DFT results

rVV10 run on Ti2NbMoSe8 (Cm) (remark: doubtful: it relaxed to a cell whose proportions differ from the given one's by over 8%) finished: density of states within about 0.4 eV of the Fermi level = 0.606 states/eV per atom, spin polarisation near the Fermi level = 10.13 %, largest spin moment on one atom = 0.417 μB
SOGGA run on tetragonal vanadium dioxide (VO2) (I4/m) finished: density of states within about 0.4 eV of the Fermi level = 0.487 states/eV per atom, spin polarisation near the Fermi level = 89.93 %, largest spin moment on one atom = 1.023 μB
HSE06 hybrid DFT run on tetragonal Au3SnSb2 (I4/mmm), neutral vacancy on the gold sublattice (next to 2 Sb and 4 Sn), 30-atom simulation cell finished: density of states within about 0.4 eV of the Fermi level = 0.425 states/eV per atom
HSE06 hybrid DFT run on CoPt3Ni2Al5Cd (C2/m), close pair (remark: not the ground state) finished: density of states within about 0.4 eV of the Fermi level = 0.216 states/eV per atom, spin polarisation near the Fermi level = 7.78 %, net spin moment of the cell = 3.973 μB, largest spin moment on one atom = 1.776 μB
r2SCAN meta-GGA run on tetragonal Rh5Sn7 (I4mm), neutral antisite tin on the rhodium sublattice (10-fold site), 36-atom simulation cell finished: density of states within about 0.4 eV of the Fermi level = 0.334 states/eV per atom
HSE06 hybrid DFT run on Fe2Co5Ni3 (P3m1) finished: density of states within about 0.4 eV of the Fermi level = 0.385 states/eV per atom, spin polarisation near the Fermi level = -48.11 %, largest spin moment on one atom = 3.038 μB
r2SCAN meta-GGA run on rhombohedral barium chromate(V) (Ba3Cr2O8) (R-3m), chromium-site manganese, 1 of 4 replaced finished: density of states within about 0.4 eV of the Fermi level = 0.303 states/eV per atom, spin polarisation near the Fermi level = 99.99 %, net spin moment of the cell = 5 μB, largest spin moment on one atom = 1.672 μB
r2SCAN meta-GGA run on hexagonal Co2Al5 (P6_3/mmc), cobalt-site gallium (12-fold site), 1 of 8 replaced finished: density of states within about 0.4 eV of the Fermi level = 0.332 states/eV per atom
DFT-LDA run on tetragonal CaPtPdAl2 (P4/nmm), neutral antisite aluminum on the platinum sublattice, 40-atom simulation cell finished: density of states within about 0.4 eV of the Fermi level = 0.479 states/eV per atom
PBEsol+SOC run on infinite-layer SrCuO2 (P4/mmm), strontium-site molybdenum, 1 of 8 replaced finished: density of states within about 0.4 eV of the Fermi level = 0.198 states/eV per atom, largest spin moment on one atom = 1.517 μB, largest orbital moment on one atom, in size = 0.070 μB
optB88-vdW run on trigonal TaSnS2Se2 (P-3m1) finished: density of states within about 0.4 eV of the Fermi level = 0.309 states/eV per atom
mBEEF run on orthorhombic La2Ni3PtSi2Ge2 (I2_12_12_1) finished: density of states within about 0.4 eV of the Fermi level = 0.561 states/eV per atom
AM05 run on orthorhombic Ti2NbFe (Cmmm) finished: density of states within about 0.4 eV of the Fermi level = 0.889 states/eV per atom
r2SCAN+rVV10 run on B2 RuAl (Pm-3m), Co substituting for Ru, 1 in 16 finished: density of states within about 0.4 eV of the Fermi level = 0.725 states/eV per atom
SG4 run on Co3Cu2NiAl6 (Pm) (remark: doubtful) finished: density of states within about 0.4 eV of the Fermi level = 0.489 states/eV per atom
HSE06 hybrid DFT run on tetragonal Mg4Zr5 (I4/mmm) finished: density of states within about 0.4 eV of the Fermi level = 0.822 states/eV per atom
HSE06 hybrid DFT run on rhombohedral Ag5Sn (R32), tin-site lead, dopant: Pb, 25% finished: density of states within about 0.4 eV of the Fermi level = 0.255 states/eV per atom
DFT (PBEsol) run on trigonal InGa4AlN3As3 (P3) finished: density of states within about 0.4 eV of the Fermi level = 0.164 states/eV per atom, energy of mixing from Ga5AlN3As3 and In5AlN3As3 in the P31m structure = -70.78 meV/atom
HSE06 hybrid DFT run on hexagonal Ti3Ta2Ge3 (P6_3/mcm) finished: density of states within about 0.4 eV of the Fermi level = 0.517 states/eV per atom
HSE06 hybrid DFT run on tetragonal RuSn2 (I4/mcm), ruthenium-site bismuth, dopant: Bi, 25% finished: density of states within about 0.4 eV of the Fermi level = 0.340 states/eV per atom
DFT (PBEsol) run on Nb2Al3Pt3 (Pmmn) finished: density of states within about 0.4 eV of the Fermi level = 0.655 states/eV per atom, shear modulus (Hill average) = 83.04 GPa, Young's modulus (Hill average) = 217.1 GPa, Poisson's ratio (Hill average) = 0.307, longitudinal speed of sound in a polycrystal = 5.109 km/s, transverse speed of sound in a polycrystal = 2.696 km/s
BLYP run on tetragonal Mg6InAl (P4/mmm) finished: density of states within about 0.4 eV of the Fermi level = 0.415 states/eV per atom
DFT-LDA run on hexagonal Ru2B3 (P6_3/mmc) finished: density of states within about 0.4 eV of the Fermi level = 0.225 states/eV per atom
DFT (PBEsol) run on triclinic GeSi7C2 (P1) (remark: doubtful: it relaxed to a cell whose proportions differ from the given one's by over 8%) finished: density of states within about 0.4 eV of the Fermi level = 0.087 states/eV per atom